MS2 predicts that a two-dimensional crystal of zirconium titanium tin sulfide ZrTi$_{2}$SnS$_{8}$ has a theoretical VBM–CBM gap of 0.70 eV.